Crystal, Symmetry, System, Functional, Remark, Result
"missing O atom with 2 F atoms added, near the boundary of amorphous Al₂O₃ on amorphous InGaZnO₄", -, "6.6 Å deep in a-InGaZnO₄, measured from interface 2", HSE06, one site in one model; a lower structure may be missing; not checked against measurements, "energy change on passivation, atoms exchanged with F₂ molecules, Fermi level at midgap of amorphous InGaZnO₄ (negative if exothermic) -4.91 eV; passivation reaction energy (negative if exothermic) from 2 HF, releasing H₂, Fermi level at mid-gap of amorphous InGaZnO₄ 0.90 eV"
rhombohedral ZnInGaO₄, No. 160, "tungsten dopant on an indium site, orientationally averaged, ordered configuration, 1×10²⁰ cm⁻³ defects in the +3 charge state, without scattering by free carriers", HSE06 (partly with r2SCAN force constants) + T-matrix and Boltzmann transport, "the same calculation in r2SCAN missed its lab check on dopants that give free carriers; the defect's scattering is probably a little low; the change in the bonds probably reaches beyond the atoms calculated; the real, disordered material conducts heat much less well", lattice thermal conductivity (LTC) at T = 200 K 23.6 W/(m·K); lattice thermal conductivity (LTC) at T = 400 K 12.2 W/(m·K); lattice thermal conductivity (LTC) at T = 600 K 8.48 W/(m·K)
OsSi, Pm-3m, Os vacancy, PBEsol + dilute-defect thermodynamics with r2SCAN vibrations, the same calculation in r2SCAN missed its lab check on diffusion in compounds; uses lower magnetic states in which it wasn't relaxed, "log10 c_eq (per lattice site) at 400 °C, stoichiometric composition -8.8; log10 c_eq (per lattice site) at 400 °C, Os-rich by 0.2 at.% -15.1; log10 c_eq (per lattice site) at 400 °C, Si-rich by 0.2 at.% -2.4"
OH-terminated amorphous HfO₂ (6.7 OH nm⁻²), -, "butylamine adsorbed, 1.19 nm² periodic slab, gas held at 10 Pa", transition-state theory on r2SCAN+rVV10, not checked against measurements; one patch of a glass that a learned potential made, "log10 of the equilibrium fractional coverage by the intact molecule at 250 °C, ignoring reactions -0.6"
hexagonal La₂O₃, -, "manganese dopant on a lanthanum site, spin magnetic moments of 4 and 5 μB in charge states 0 and -1, respectively", HSE06, a lower electronic state was found; one vibration describes it poorly; such values missed their lab check, "Huang-Rhys parameter for charge state 0, from the relaxed geometry of charge state -1 49; effective phonon energy ħΩ in charge state 0, along the 0/-1 configuration coordinate 36 meV; Huang-Rhys parameter for charge state -1, from the relaxed geometry of charge state 0 93; effective phonon energy ħΩ in charge state -1, along the 0/-1 configuration coordinate 25 meV"
H₂O on the (111) surface of rhodium, -, -, optB88-vdW//rev-vdW-DF2, the same calculation in rev-vdW-DF2 missed its lab check, "surface binding energy of the adsorbate, E_b (negative if bound) -0.51 eV"
"methylated amorphous SiO2 (a model of SiOCH), with 2.8 Si-CH3 and 1.4 OH per nm²", -, "reaction Ru(chd)(CO)3 → Ru(chd)(CO)2* + CO (Ru(chd)(CO)3 = tricarbonyl(1,3-cyclohexadiene)ruthenium) at a full inhibitor layer of (dimethylamino)trimethylsilane (bound by SiMe3(NMe2) + H* → SiC3H9* + C2H7N; 0.7 per nm²), 1.45 nm² cell", r2SCAN+rVV10, one patch of a glass that a learned potential made; the slab may have a lower form, Bader charge of the reacting O atom at the transition state -1.67 e; Bader charge of the reacting Ru atom at the transition state 0.80 e; Bader charge of the reacting C atom at the transition state 1.16 e
bare (0001) β-Si₃N₄, -, "surface N atom (bonded to 2 Si, and to Al of the adsorbate; 0.4 Å below the adsorbate-free surface's top heavy atom; one of 3 alike) beside reacted AlCl3 (split into Al (on N) and 3 × Cl (on Si)), surface coverage 0.67 nm⁻²", HSE06 ΔSCF on r2SCAN+rVV10 geometries, "its lab check passed, but had no case like this; the surface is metastable, as it has a lower form; other products may be lower", "N 1s BE (vs. E_vac of the adsorbate-free surface, one-point calibration to experiment) 402.52 eV; nitrogen 1s core-electron binding energy shift (ΔCEBE) from the same level in the substrate -0.13 eV"
"In-Ga-Zn oxide (amorphous, 4:2:3 metal atomic ratio)", -, "O atom (neighbours Ga at 1.88 Å (which has 4 O), In at 2.05 Å (5 O), In at 2.06 Å (5 O); 2.43 Å from the defect) at an O vacancy (charge 0; the missing O was bonded to 3 In and 1 Zn; nearest metals Zn at 1.8 Å, In at 2.1 Å, In at 2.6 Å, In at 2.7 Å and Ga at 3.1 Å)", HSE06 ΔSCF on r2SCAN geometries, not checked against measurements; a learned potential made the glass, XPS chemical shift ΔE_b of the O 1s level relative to its mean in the defect-free film -0.02 eV
layered hexagonal (held flat) AlN with Gd on 8.33% of the cation sites, -, "clamped to the wurtzite phase's (0001) plane at +2% biaxial strain, one quasi-random Al44Gd4N48 cell", PBEsol, not checked against measurements, total energy difference with respect to the wurtzite-phase film 249.6 meV per formula unit
"Mo (110), bare", -, "reaction CH3S* → CH3* + S* at a full inhibitor layer of methanethiol (bound by MeSH → CH3S* + ½ H2; 7.8 per nm²), 1.54 nm² surface unit cell", r2SCAN+rVV10, this method missed its lab check on layers' densities and losses; the products may lie far above their lowest places, "energy change of reaction, with the products still adsorbed -0.16 eV"
"In-Ga-Zn oxide (amorphous, 1:3:6 metal atomic ratio)", -, "Zn atom (neighbours O at 1.90, 1.96 and 1.99 Å; nearest metal Zn at 2.64 Å; 1.96 Å from the defect) at an O vacancy (charge +1; the missing O was bonded to 4 Zn; nearest metals Zn at 1.9 Å, Zn at 2.0 Å, Zn at 2.8 Å, Zn at 2.9 Å and Zn at 3.2 Å)", HSE06 on r2SCAN geometries, not checked against measurements; a learned potential made the glass; the isotropic part lacks core polarization; this form is never the stable one in HSE06, ⁶⁷Zn isotropic hyperfine parameter A_iso 251 MHz; smallest-magnitude principal value of the ⁶⁷Zn hyperfine tensor 240 MHz; ⁶⁷Zn hyperfine principal value (intermediate in magnitude) 243 MHz; principal value of A(⁶⁷Zn) with the largest magnitude 269 MHz
cubic Ir, No. 225, "substitutional-interstitial Ti-C pair (Ti on the Ir site), 108 atoms in the defect-free supercell", r2SCAN, "not checked against measurements; the interaction reaches far, so further shells and periodic images may matter", E_bind for the most energetically favourable geometry found (positive if bound) 0.311 eV
gas-phase dissociative electron attachment e⁻ + SiF(NHMe) → Si(NHMe) + F⁻, -, -, ωB97M-V//ωB97X-D3(BJ), not checked against measurements, thermochemical threshold at 0 K 3.05 eV
α-quartz GeO₂, No. 152, "boron dopant on a germanium site, charge +1, spin 1, about C1 symmetry, nucleus: O with 1 B at 1.44 Å and 1 Ge at 1.81 Å, 2.41 Å from the atom with the most spin", r2SCAN on HSE06 geometries, "a lower, rearranged state exists", spin density integrated over the atom's Voronoi cell 0.452 electrons
gas-phase dissociative ionization e⁻ + SeH(OtBu) → SeH + OtBu⁺ (rearranged) + 2 e⁻, -, -, B2GP-PLYP-D3(BJ)//ωB97X-D3(BJ), not checked against measurements, thermochemical threshold at 0 K 8.03 eV